First-principles data

[DFT-r2SCAN] MnNiS2 [#115]: density of states within about 0.4 eV of the Fermi level = 0.601 states/eV per atom
[GLLB-SC] ordered Ba0.5Sr0.5Se2Te [#81], superlattice with a 1 + 1 repeat: calculated band gap = 1.98 eV
[DFT-PBEsol] OsRuAl4 [Pmc21], 1 + 1 superlattice: transverse speed of sound in a polycrystal = 3.298 km/s, elastic Debye temperature = 456.2 K
[DFT-r2SCAN] ordered In2Te0.5S0.5 [#38]: density = 6.081 g/cm³, mean distance to the nearest neighbour = 2.934 Å, lattice constant a = 6.150 Å, lattice constant b = 4.204 Å, lattice constant c = 13.07 Å, mean distance from Te to its 6 nearest neighbours = 3.045 Å